Calculated properties

* Bi₄SSeTe₄ (R3m, #160), +1% uniaxial deformation along [112̄0]: r2SCAN+rVV10 strain energy 0.556 meV per atom, σ (uniaxial, tension positive) 0.568 GPa
* cubic ScCu$_{4}$Cd intermetallic (F$\bar{4}$3m, cubic): r2SCAN DOS within ~0.2 eV of E$_{F}$ 0.476 states/eV per atom, isotropic shear modulus μ (Hill approximation) 60.29 GPa, Young's modulus (Voigt–Reuss–Hill average) 155.8 GPa, C$_{11}$ 190.4 GPa, C$_{12}$ 92.51 GPa, C$_{44}$ 69.29 GPa
* CsSnH (P21/m): PBEsol m$_{h}$* (harmonic average over directions) 1.234 m_e, isotropic shear modulus μ (Hill approximation) 5.83 GPa, Young's modulus (Voigt–Reuss–Hill average) 15.07 GPa, Poisson's ratio (Voigt–Reuss–Hill average) 0.293, longitudinal sound velocity v$_{l}$ (polycrystalline) 2.146 km/s
* tetragonal MnFeNi$_{6}$ intermetallic (P4/mmm, tetragonal), [110], [001] shear strain component = +3.6%: PBEsol magnetic moment per atom 1.20 μ_B/atom
* orthorhombic CoAu$_{2}$In intermetallic (Pmmm, orthorhombic): HSE06 magnetic moment per atom 0.00 μ_B/atom
* monoclinic Ga$_{3}$PAs$_{2}$ (C2/m, monoclinic), C2/m ordering, 50% unlike pairs: HISS (remark: doubtful: it includes the strain energy of another functional's geometry) E$_{rel}$ (reference: C2/m ordering, 56% unlike pairs) -5.843 meV per atom
* orthorhombic Pt$_{5}$Zn$_{3}$ intermetallic (Pbam, orthorhombic): r2SCAN heat of formation -0.48 eV/atom
* tetragonal RhPt$_{5}$Cu$_{4}$ intermetallic (P4/mmm, tetragonal): PBEsol K$_{0}$ 238 GPa